Crystal	Space group	System	Method	Result
ScSbSe3	P21/m	-	HSE06+D3	lattice constant a 6.989 Å; lattice constant b 3.880 Å; lattice constant c 9.802 Å; density 5.043 g/cm³; mean distance to the nearest neighbour 2.669 Å; β of the conventional cell 89.81 °
La4AgZn2Al	R-3m	tin replacing aluminum (Sn_Al), site fraction 1/4	DFT (r2SCAN)	lattice constant a 5.368 Å; lattice constant c 26.34 Å; mean distance from the doped site to its 8 nearest neighbours 3.342 Å; change in volume per atom 0.909 %